DFT results

RuBi2PbO6 (Pmm2) by r2SCAN => enthalpy of formation -0.96 eV per atom
GaGdO3 (R-3c) by PBE (remark: doubtful) => directional harmonic mean hole mass ⟨1/mh*⟩⁻¹ 1.186 m₀
Al3RhCo2 (P4/mmm) by PBE => direction-averaged resistivity scaling figure of merit (ρ0λ) 18.27 10⁻¹⁶ Ω m², ρλ perpendicular to the c-axis 15.25 10⁻¹⁶ Ω m², out-of-plane (c-axis) ρλ product 30.29 10⁻¹⁶ Ω m²
V2ZrCaO8 (I-4m2) by PBE+U => unit-cell edge length a 7.097 Å, lattice parameter c 6.222 Å
Sc4ZnCdO8 (F-43m), +1.5% [110]/[001] shear strain by PBEsol => directional harmonic mean hole mass ⟨1/mh*⟩⁻¹ 0.912 m₀, E(ε) − E(0) 0.670 meV atom⁻¹, tangential stress 1.189 GPa
TiAl2BaO6 (P4/mmm) by MACE-MPA-0 (machine-learned potential) => K0 171 GPa
La2GeBr2, atomically thin sheet, +1.6% equibiaxial in-plane strain by TPSS => VBM depth below vacuum 4.71 eV
Al3Ga2In2P7 (I-4m2) by PBEsol => unit-cell edge length a 3.940 Å, lattice parameter c 39.04 Å, density 3.653 g/cm³, nearest-neighbor distance averaged over all atoms 2.393 Å